Computed values

With r2SCAN-D4/SMD//B3LYP-D4, we obtain for the aqueous cleavage of the Si-Si bond of SiH(OH)-SiH2 in the ring SiH(OH)(SiH2)4 (a cluster model of amorphous silicon) by HF (3 further explicit waters, etchant at 1 mol/L, associative path) (remark: this method missed its lab check; in ωB97M-V/SMD it lies below a neighboring minimum, so is no barrier from that side) a Gibbs energy ΔG of transition state 3 (hydrogen transfer step) with respect to infinitely separated reactants at 25 °C of 40.5 kJ/mol. Calculations on breaking of the W–O bond in the WO$_{3}$ model compound WO$_{2}$(OH)-OWO$_{2}$OH by ethanoic acid under aqueous conditions (3 additional explicit H₂O, etchant at 1 mol L⁻¹, path starting with binding of the new group at the metal center) with ωB97M-V/C-PCM//B3LYP-D4 (remark: this method missed its lab check; no saddle was found, so a constrained structure stands in for it; includes the metal's uptake of water; the metal may hold too few waters; forms with a further bridge, which can be much lower, were left out) yield a G$_{rel}$ of the 3rd TS (W-O bond-breaking step, T = 25 °C, zero at isolated reactants) of 7.2 kJ/mol. With ωB97M-V/C-PCM//B3LYP-D4, we obtain for the aqueous cleavage of the Si-N bond of Si(NH2)3-NH2 (a cluster model of silicon nitride) by H3PO4 (3 further explicit waters, etchant at 1 mol/L, associative path) (remark: this method missed its lab check) a ΔG(TS3, Si–O formation) vs. separated reactants at 25 °C of -22.1 kJ/mol, a G$_{rel}$ of the 4th intermediate (adduct, 25 °C, separated reactants as reference) of -55.8 kJ/mol, a ΔG‡ of TS4 (Si–N bond scission) measured from the separated reactants at 25 °C of -31.9 kJ/mol and a relative Gibbs energy of the post-reaction complex (25 °C, separated reactants as zero) of -66.8 kJ/mol. With r2SCAN-D4/SMD//B3LYP-D4, we obtain for the aqueous cleavage of the B-N bond of B(NH2)(OH)-NHB(NH2)2 (a cluster model of boron nitride) by HF2⁻ (associative pathway, 3 additional explicit waters, etchant concentration 1 mol/L) (remark: this method missed its lab check; in ωB97M-V/SMD it lies below a neighboring minimum, so is no barrier from that side) a Gibbs energy ΔG of transition state 3 (hydrogen transfer step) with respect to infinitely separated reactants at 25 °C of 23.0 kJ/mol. With r2SCAN-D4/SMD//B3LYP-D4, we obtain for the aqueous cleavage of the Hf-O bond of HfF3-OSi(OH)3 (a cluster model of a silicate of Hf) by F⁻ (3 further explicit waters, etchant at 1 mol/L, a path on which the metal first binds the new group) (remark: this method missed its lab check; no saddle was found, so a constrained structure stands in for it; includes the metal's uptake of water; the metal may hold too few waters; forms with a further bridge, which can be much lower, were left out) a G$_{rel}$ of the 3rd TS (Hf-O bond-breaking step, T = 25 °C, zero at isolated reactants) of -69.4 kJ/mol. Calculations on Si–Si bond rupture in aqueous medium with F⁻ as the etching species (silicon represented by the cluster Si(OH)$_{2}$F–SiH$_{3}$) (associative pathway, 3 additional explicit waters, etchant concentration 1 mol/L) with DLPNO-CCSD(T)/CBS//B3LYP-D4 plus ωB97M-V/SMD solvation (remark: this method missed its lab check; in ωB97M-V/SMD it lies below a neighboring minimum, so is no barrier from that side) yield a Gibbs energy ΔG of transition state 3 (hydrogen transfer step) with respect to infinitely separated reactants at 25 °C of 32.9 kJ/mol. Calculations on the breaking of the In-Sb bond in a cluster model of InSb, InCl$_{2}$(H$_{2}$O)-SbH$_{2}$, on reaction with HCl in the aqueous phase (3 extra explicit H2O, [preassociated etchant] = 1 M, via initial coordination of the entering group to the metal) with ωB97M-V/SMD//B3LYP-D4 (remark: this method missed its lab check; in ωB97M-V/SMD it lies below a neighboring minimum, so is no barrier from that side; includes the metal's uptake of water; the metal may hold too few waters) yield a G$_{rel}$ of the 3rd TS (In-Sb bond-breaking step, T = 25 °C, zero at isolated reactants) of 9.5 kJ/mol. Calculations on the aqueous SiH$_{2}$(OH)-SnH$_{3}$ + HF$_{2}$⁻ reaction (Si–Sn cleavage, SiGeSn cluster model) (1 M etchant, +3 explicit H2O, direct reaction, no adduct formed) with ωB97M-V/C-PCM//B3LYP-D4 (remark: this method missed its lab check; in ωB97M-V/SMD it lies below a neighboring minimum, so is no barrier from that side) yield a Gibbs energy ΔG of transition state 3 (hydrogen transfer step) with respect to infinitely separated reactants at 25 °C of -14.9 kJ/mol.